{"compound": "CoFe₂MnNi", "space_group": "Fmm2, no. 42", "method": "HSE06", "net spin moment [μB/atom]": 2.35}
{"compound": "MnFeCo3Ni3", "space_group": "Cccm", "system": "+1% biaxial strain in the (001) plane", "method": "HSE06", "net spin moment [μB/atom]": 1.89}
{"compound": "MnRhPd6", "space_group": "P4/mmm", "method": "PBEsol+SOC", "remark": "doubtful", "net spin moment [μB/atom]": 0.00}
{"compound": "FePt6Hg", "space_group": "P4/mmm", "method": "rMS-RPBEl", "net spin moment [μB/atom]": 0.54}
{"compound": "Fe₅Zn", "space_group": "Cmmm, no. 65", "method": "BEEF-vdW", "net spin moment [μB/atom]": 1.91}
{"compound": "MoCo7", "space_group": "P-6m2", "method": "v2-sregTM", "net spin moment [μB/atom]": 0.91}
{"compound": "S₈SnVW₂", "space_group": "Imm2, no. 44", "method": "LDA", "net spin moment [μB/atom]": 0.07}
{"compound": "VPt3Se6Te2", "space_group": "P3m1", "method": "r2SCAN+D3(BJ)", "net spin moment [μB/atom]": 0.13}
{"compound": "MnGa2Se4", "space_group": "I-4", "method": "HSE06", "net spin moment [μB/atom]": 0.71}
{"compound": "BiN₂U₂", "space_group": "I4/mmm, no. 139", "system": "+2.4% biaxial strain in the (001) plane", "method": "LDA", "net spin moment [μB/atom]": 0.60}
{"compound": "Cs₃O₄Ru", "space_group": "I4/mmm, no. 139", "method": "PBEsol", "net spin moment [μB/atom]": 0.12}
{"compound": "Fe₆NbV", "space_group": "P-6m2, no. 187", "method": "PBEsol", "net spin moment [μB/atom]": 0.55}
{"compound": "orthorhombic CoMnSi", "system": "+3% biaxial strain in the (001) plane", "method": "optB88-vdW", "net spin moment [μB/atom]": 1.13}
{"compound": "VCoSb", "space_group": "F-43m", "system": "spins up-up-down-down", "method": "MGGAC", "net spin moment [μB/atom]": 0.00, "measured": "VCoSb (C1b, F-43m): saturation moment per atom 0.06 μB (annealed at 850 C, weak itinerant ferromagnet, static magnetization)"}
{"compound": "Co₂Ga₂IrMn₂Pd", "space_group": "P-4m2, no. 115", "system": "+1.2% biaxial strain in the (001) plane", "method": "BEEF-vdW", "net spin moment [μB/atom]": 1.14}
{"compound": "Al₃EuMg", "space_group": "I-4m2, no. 119", "method": "r2SCAN+SOC", "net spin moment [μB/atom]": 1.40}